amorphous HfO<sub>2</sub> with 6.7 OH/nm², reaction O-H* + HfCl4 → O-HfCl3* + HCl at a full inhibitor layer of 3-hexyne (bound by hexyne + H* → C6H11*; 2.5 per nm²), less one molecule per cell,, surface cell area 1.19 nm², p = 10 Pa
functional: transition-state theory on rev-vdW-DF2//r²SCAN+rVV10
remark: not checked against measurements; one patch of a glass that a learned potential made; with estimated vibrations
base-10 logarithm of the per-site net rate in s⁻¹ at 150 °C, assuming no competing reactions: 4.2
base-10 logarithm of the per-site net rate in s⁻¹ at 250 °C, assuming no competing reactions: 4.1
base-10 logarithm of the per-site net rate in s⁻¹ at 350 °C, assuming no competing reactions: 4.1

NH<sub>2</sub>/NH-terminated amorphous Si<sub>3</sub>N<sub>4</sub> (4.3 NH<sub>2</sub>/nm², 4.3 NH/nm²), reaction N-H* + Hf(OiPr)4 → N-Hf(OiPr)3* + iPrOH (Hf(OiPr)4 = tetraisopropoxohafnium) at a full inhibitor layer of acetic acid (bound by AcOH + NH2* → C2H3O2* + NH3; 4.3 per nm²), less one molecule per cell,, surface cell area 1.16 nm², p = 10 Pa
functional: transition-state theory on HSE06-D3(BJ)//r²SCAN+rVV10
remark: not checked against measurements; crowded by its periodic images; its edge-sharing tetrahedra may be unusually reactive; one patch of a glass that a learned potential made; the slab has a lower form; with estimated vibrations
base-10 logarithm of the per-site net rate in s⁻¹ at 150 °C, assuming no competing reactions: -5.5
base-10 logarithm of the per-site net rate in s⁻¹ at 250 °C, assuming no competing reactions: -5.7
base-10 logarithm of the per-site net rate in s⁻¹ at 350 °C, assuming no competing reactions: -5.8